Calculated properties

We ran LAK on r2SCAN geometries on an O atom (bonded to 1 In and 3 Zn; 3.88 Å from the defect) at an O vacancy (charge +2; the missing O was bonded to 1 In, 1 Ga and 1 Zn; nearest metals Ga at 2.1 Å, Zn at 2.1 Å, In at 2.5 Å, Ga at 3.0 Å and Zn at 3.4 Å) in amorphous InGaZnO4 (remark: such values missed their lab check; a learned potential made the glass; the sign means little, as η is near 1) and found that its C_Q(¹⁷O) is 2.20 MHz.

When rutile-phase TiO2 (film orientation (001), coherent with WO2 substrate, space group I-4, ideal rutile basis with a ≤ b) is calculated with PBEsol (remark: the same calculation in r2SCAN+rVV10 missed its lab check; r2SCAN+rVV10 missed a lab check of how strain shifts anatase's soft mode; undoped rutile TiO2 comes out much too soft), the wavenumber of the soft transverse optical phonon polarised along a is 145 1/cm, the frequency of the soft mode polarized along b is 145 1/cm, the soft-mode frequency ω_s in the c direction is 207 1/cm, the a-axis soft-mode contribution normalized to the a-axis ionic dielectric constant is 0.41, the fractional soft-mode contribution to ε_ion along b is 0.41 and the fractional soft-mode contribution to ε_ion along c is 0.28.

When gaseous IrF(NH2) (name: amidofluoroiridium) is calculated with r2SCAN-D4//ωB97X-D3(BJ) (remark: not checked against measurements; a ground state's spin is unsure), the vertical IP is 9.07 eV, the adiabatic ionisation energy is 9.06 eV, the EA_v is 1.41 eV and the electron affinity (adiabatic) is 1.76 eV.

We ran HSE06-D3(BJ)//r2SCAN+rVV10 on the reaction SiH2Cl* → SiH* + HCl(g) (elimination from an adsorbed fragment; the group's Cl leaves with one of its own H atoms) at two bonded surface atoms (Ge-SiH2Cl and Ge-H) on otherwise H-covered Si(110) (1.25 nm² cell) (remark: not checked against measurements) and found that its ΔE to the non-interacting products (reaction energy) is 2.91 eV, its reaction energy with products still adsorbed is 2.60 eV and its product desorption energy is 0.31 eV.

We ran optB88-vdW//rev-vdW-DF2 on *CH3CH → *CH2CH + *H on Mo5Si3(110) (Si-terminated) (remark: the same calculation in rev-vdW-DF2 missed its lab check) and found that its forward barrier E_a,fwd, referenced to the adsorbed reactant is 0.97 eV.

When N_C in boron carbide (B4C) (Cm, No. 8) (substitutional site 2a, coordination number 4 with B ligands, mean bond length at the site 1.56 Å) is calculated with HSE06 (remark: the host's gap may be too narrow; this method missed its lab check), the (+/-) transition level above the valence band is 2.63 eV and the (+/-) transition level below the conduction band is 1.16 eV.

We ran RPBE on r2SCAN+rVV10 geometries on one Mo atom on substrate-free graphene with a hexagonal six-atom vacancy whose 6 undercoordinated edge atoms are exchanged for O (remark: not checked against measurements) and found that its cross-layer diffusion barrier starting at the landing site is 0.26 eV and its E_b for penetration through the sheet, from the most stable site is 1.96 eV.

We ran LDA on Ba-doped polar orthorhombic ZrO2 (Pca2₁) with Ba on 3.12% of cation sites and charge-compensating vacancies on 1.56% of O sites ((001) film biaxially strained by -3%, one Zr31BaO63 SQS, P reversal in 32 f.u., lowest path found, path unconstrained) (remark: not checked against measurements; the path passes a structure below both polar states) and found that its barrier height for polarization switching is 23.6 meV per formula unit.